First-principles data

compound; symmetry; functional; result
RaHf(PO4)2; C2/m; r²SCAN; "average partial charge on radium by Bader partitioning 1.75 e; average partial charge on hafnium by Bader partitioning 2.84 e; average partial charge on phosphorus by Bader partitioning 3.90 e; average partial charge on oxygen by Bader partitioning -1.55 e"
Y4CuSe3; I4/mmm; r²SCAN; "average partial charge on yttrium by Bader partitioning 1.67 e; average partial charge on copper by Bader partitioning -1.91 e; average partial charge on selenium by Bader partitioning -1.59 e"
NbCoRuGa; F-43m; r²SCAN; "average partial charge on niobium by Bader partitioning 1.20 e; average partial charge on cobalt by Bader partitioning -0.27 e; average partial charge on ruthenium by Bader partitioning -1.09 e; average partial charge on gallium by Bader partitioning 0.16 e"
Sr8MgPt2; C2/m; r²SCAN; "average partial charge on strontium by Bader partitioning 0.97 e; average partial charge on magnesium by Bader partitioning -2.16 e; average partial charge on platinum by Bader partitioning -2.82 e"
Ca3Mg2In2; Immm; r²SCAN; "average partial charge on calcium by Bader partitioning 1.29 e; average partial charge on indium by Bader partitioning -2.33 e"
CaLa2Rh4As3; P-4m2; r²SCAN; "average partial charge on calcium by Bader partitioning 1.29 e; average partial charge on lanthanum by Bader partitioning 1.55 e; average partial charge on rhodium by Bader partitioning -0.65 e; average partial charge on arsenic by Bader partitioning -0.60 e"
Nb8Pt; I4/mmm; r²SCAN; "average partial charge on niobium by Bader partitioning 0.21 e; average partial charge on platinum by Bader partitioning -1.71 e"
Cd2Pt3O8; R-3m; r²SCAN; "average partial charge on cadmium by Bader partitioning 1.36 e; average partial charge on platinum by Bader partitioning 1.60 e; average partial charge on oxygen by Bader partitioning -0.94 e"
SbSe2; Cm; r2SCAN+rVV10; "average partial charge on antimony by Bader partitioning 0.99 e; average partial charge on selenium by Bader partitioning -0.49 e"
Ca2Pt3AuZn4; P-4m2; r²SCAN; "average partial charge on calcium by Bader partitioning 1.46 e; average partial charge on platinum by Bader partitioning -1.20 e; average partial charge on gold by Bader partitioning -0.61 e; average partial charge on zinc by Bader partitioning 0.32 e"
SrCu2GeSe4; Ama2; r²SCAN; "average partial charge on strontium by Bader partitioning 1.55 e; average partial charge on copper by Bader partitioning 0.37 e; average partial charge on germanium by Bader partitioning 0.99 e; average partial charge on selenium by Bader partitioning -0.82 e"
barysilite-type Pb3Si2O7; -; r²SCAN; "average partial charge on lead by Bader partitioning 1.41 e; average partial charge on silicon by Bader partitioning 3.30 e; average partial charge on oxygen by Bader partitioning -1.55 e"
NbTe3; P2_1/m; r2SCAN+rVV10; "average partial charge on niobium by Bader partitioning 1.29 e; average partial charge on tellurium by Bader partitioning -0.43 e"
Mn5Rh6Zn; Immm; r²SCAN; "average partial charge on manganese by Bader partitioning 0.83 e; average partial charge on rhodium by Bader partitioning -0.76 e; average partial charge on zinc by Bader partitioning 0.39 e"
Ca6Ni2Sn; Immm; r²SCAN; "average partial charge on calcium by Bader partitioning 1.18 e; average partial charge on nickel by Bader partitioning -1.79 e; average partial charge on tin by Bader partitioning -2.51 e"
Na15SnGe8P; Cmcm; r²SCAN; "average partial charge on sodium by Bader partitioning 0.79 e; average partial charge on tin by Bader partitioning -2.65 e; average partial charge on germanium by Bader partitioning -0.86 e; average partial charge on phosphorus by Bader partitioning -2.23 e"
sodium strontium orthoborate; P2_1/c; r²SCAN; "average partial charge on sodium by Bader partitioning 0.87 e; average partial charge on strontium by Bader partitioning 1.63 e; average partial charge on boron by Bader partitioning 2.38 e; average partial charge on oxygen by Bader partitioning -1.63 e"
La4CoRu3Si4; P-4m2; r²SCAN; "average partial charge on lanthanum by Bader partitioning 1.24 e; average partial charge on cobalt by Bader partitioning -0.44 e; average partial charge on ruthenium by Bader partitioning -1.05 e; average partial charge on silicon by Bader partitioning -0.34 e"
Zr5InGa2; I4/mcm; r²SCAN; "average partial charge on zirconium by Bader partitioning 1.04 e; average partial charge on indium by Bader partitioning -1.90 e; average partial charge on gallium by Bader partitioning -1.64 e"
Ca2Mg5P3N2; I4/mmm; r²SCAN; "average partial charge on calcium by Bader partitioning 1.43 e; average partial charge on magnesium by Bader partitioning 1.67 e; average partial charge on phosphorus by Bader partitioning -2.15 e; average partial charge on nitrogen by Bader partitioning -2.38 e"
gadolinium indate; P6_3cm; r²SCAN; "average partial charge on gadolinium by Bader partitioning 2.18 e; average partial charge on indium by Bader partitioning 1.89 e; average partial charge on oxygen by Bader partitioning -1.36 e"
AgGa3Cr8Se16; P-4m2; r²SCAN; "average partial charge on silver by Bader partitioning 0.35 e; average partial charge on gallium by Bader partitioning 1.02 e; average partial charge on chromium by Bader partitioning 1.25 e; average partial charge on selenium by Bader partitioning -0.84 e"
smithite (AgAsS2); C2/c; r²SCAN; "average partial charge on silver by Bader partitioning 0.47 e; average partial charge on arsenic by Bader partitioning 0.88 e; average partial charge on sulfur by Bader partitioning -0.67 e"
Sc2Pt2CuZn; Ibam; r²SCAN; "average partial charge on scandium by Bader partitioning 1.68 e; average partial charge on platinum by Bader partitioning -1.78 e; average partial charge on copper by Bader partitioning -0.02 e; average partial charge on zinc by Bader partitioning 0.23 e"